DFT results

We ran r2SCAN+rVV10 on tetragonal Tl2HfBr5I (I4mm) and found that its formation energy per atom is -1.49 eV per atom.

When MoPd2 (Immm) is calculated with r2SCAN-L, the formation energy per atom is -0.06 eV per atom.

We ran WC on orthorhombic CaCu3O4 (Cmmm) (remark: doubtful: it includes the strain energy of another functional's geometry) and found that its formation energy per atom is -1.17 eV per atom.

We ran SCAN on Cs2SI2Br4 (I4/mmm) and found that its formation energy per atom is -1.04 eV per atom.

We ran vdW-DF3-opt2 on BeAg2HfS4 (I-42m) and found that its formation energy per atom is -0.85 eV per atom.

When tetragonal LaFeNb2O7Br (P4/mmm) is calculated with r2SCAN, the formation energy per atom is -2.81 eV per atom.

Experiment gives As2S3 (P21/c) a formation enthalpy of -91.6 kJ/mol (orpiment, 298.15 K). When orpiment (As2S3) is calculated with HSE06+D3(BJ) (remark: doubtful: it includes the strain energy of another functional's geometry), the formation energy per atom is -0.22 eV per atom.

When monoclinic Fe3Pt (P2/m) is calculated with rev-vdW-DF2, the formation energy per atom is -0.03 eV per atom.